Computed values

formula; system; functional; remark; result
NiAl(110) + 1.1 N/nm² (adsorbed on the bare surface); reaction 1/2 N2(g) → N(surface), 0.92 nm² cell; rev-vdW-DF2//r²SCAN+rVV10; r2SCAN+rVV10 missed its lab check; mean reaction energy between zero coverage and this coverage -0.37 eV
Cu(111) + 9.1 Br/nm² (adsorbed on the bare surface); reaction Br(g) → Br(surface), 0.66 nm² cell; r²SCAN+rVV10; "this method missed its lab check; a rebuilt layer, which a real surface needn't reach"; mean reaction energy between zero coverage and this coverage -2.76 eV
AlN(10-10), with one OH on each top Al and one H on each top N, after replacing 4.3 OH per nm² by Cl; reaction OH(surface) + HCl(g) → Cl(surface) + H2O(g), 0.93 nm² cell; RPBE//r²SCAN+rVV10; "not checked against measurements; the starting surface has a lower form"; "mean reaction energy between zero coverage and this coverage -0.03 eV; mean differential reaction energy over the coverage step from 2.2 per nm² to this coverage 0.02 eV"
HfO2 (amorphous, initially bare) after 2-for-1 substitution of Br for O at 5.0 O sites per square nanometer; reaction O(surface) + 2 HBr(g) → 2 Br(surface) + H2O(g), 1.20 nm² cell; rev-vdW-DF2//r²SCAN+rVV10; "not checked against measurements; a rebuilt layer, which a real surface needn't reach; one patch of a glass that a learned potential made"; "mean reaction energy between zero coverage and this coverage -1.14 eV; mean differential reaction energy over the coverage step from 2.5 per nm² to this coverage -0.56 eV"
initially bare Si(100), with buckled dimers (p(2×2)), after adsorbing 0.8 HCl per nm²; reaction HCl(g) → HCl(surface, split or whole), 1.18 nm² cell; RPBE//r²SCAN+rVV10; r2SCAN+rVV10 missed its lab check on metals; mean reaction energy between zero coverage and this coverage -2.32 eV
Al(111) + 3.6 F/nm² (adsorbed on the bare surface); reaction HF(g) → F(surface) + 1/2 H2(g), 0.83 nm² cell; RPBE//r²SCAN+rVV10; "r2SCAN+rVV10 missed its lab check; a rebuilt layer, which a real surface needn't reach"; mean reaction energy between zero coverage and this coverage -1.22 eV
initially bare Ge(100), with buckled dimers (p(2×2)), after adsorbing 12.5 N per nm²; reaction NH3(g) → N(surface) + 3/2 H2(g), 1.28 nm² cell; HSE06//r²SCAN+rVV10; "r2SCAN+rVV10 missed its lab check on metals; a rebuilt layer, which a real surface needn't reach"; mean reaction energy between zero coverage and this coverage 1.36 eV
Mo(110), with half a layer of O in threefold hollows (2×1), after adsorbing 10.7 Cl per nm²; reaction Cl(g) → Cl(surface), 1.12 nm² cell; rev-vdW-DF2//r²SCAN+rVV10; "r2SCAN+rVV10 missed its lab check; a rebuilt layer, which a real surface needn't reach"; mean reaction energy between zero coverage and this coverage -2.97 eV